When Si replacing Ge in Sc<sub>3</sub>GeTe<sub>2</sub> (space group #15) (sublattice concentration 1/6) is calculated with r²SCAN, the density of states within about 0.4 eV of the Fermi level is 0.392 states/eV per atom.
When Y replacing Ir (site 2 of 2) in FeIr<sub>3</sub> (space group #123) (sublattice concentration 1/24) is calculated with SOGGA, the density of states within about 0.4 eV of the Fermi level is 1.084 states/eV per atom, the spin polarisation near the Fermi level is 1.91 %, the net spin moment of the cell is 0.196 μB and the largest spin moment on one atom is 2.307 μB.
We ran GGA-PBEsol on In<sub>2</sub>CuMnS<sub>4</sub> (space group #121) and found that its density of states within about 0.4 eV of the Fermi level is 0.337 states/eV per atom, its spin polarisation near the Fermi level is -63.94 % and its largest spin moment on one atom is 3.704 μB.
We ran GGA-PBEsol on La<sub>2</sub>RhAgBi<sub>4</sub> (space group #115) and found that its density of states within about 0.4 eV of the Fermi level is 0.641 states/eV per atom.
We ran TM on a neutral Ni-on-Si antisite in orthorhombic TiNiSi (space group Pnma) (24-atom cell) and found that its density of states within about 0.4 eV of the Fermi level is 0.689 states/eV per atom.
When Y<sub>4</sub>IrTe<sub>3</sub> (space group #65) is calculated with r²SCAN, the density of states within about 0.4 eV of the Fermi level is 0.616 states/eV per atom.
We ran HSE on Co<sub>4</sub>RhNiAl<sub>6</sub> (space group #44) and found that its density of states within about 0.4 eV of the Fermi level is 0.292 states/eV per atom, its spin polarisation near the Fermi level is -2.67 % and its largest spin moment on one atom is 1.331 μB.
When Sr<sub>2</sub>AuIn<sub>6</sub> (space group #164) is calculated with HSE, the density of states within about 0.4 eV of the Fermi level is 0.448 states/eV per atom.